At the r2SCAN level, an erbium-for-tellurium substitution in paratellurite (TeO2) shows an unpaired electron count excluding 4f shells at charge +2 of 1, an unpaired electron count excluding 4f shells at charge +1 of 0.0 and an unpaired electron count excluding 4f shells at charge -1 of 0.0.